Computed values

We ran PBE0 on Cs2KYH6 (space group Fm-3m) and found that its magnetic moment per atom is 0.00 μB/atom.
We ran r2SCAN meta-GGA on Mo2AlGe2 (space group P4/mbm) and found that its magnetic moment per atom is 0.00 μB/atom.
When cubic Ni6 O8 Zn1 (space group Fm3̄m) is calculated with r2SCAN meta-GGA, the magnetic moment per atom is 0.13 μB/atom.
When trigonal As2 Ca1 O6 (space group P3̄1m) is calculated with HSEsol, the magnetic moment per atom is 0.00 μB/atom.
When hexagonal Cu3 H1 Rh1 (space group P6₃mc) is calculated with r2SCAN meta-GGA, the magnetic moment per atom is 0.00 μB/atom.
We ran r2SCAN meta-GGA on monoclinic Ba1 Ca3 O10 Rb4 Zr2 (space group C2) and found that its magnetic moment per atom is 0.00 μB/atom.
When InAlO3 (space group P63/mmc) is calculated with r2SCANh, the magnetic moment per atom is 0.00 μB/atom.
We ran r2SCAN+rVV10 on tetragonal As2 Ba4 Ca8 Rb3 Si5 (space group P4/mmm) and found that its magnetic moment per atom is 0.00 μB/atom.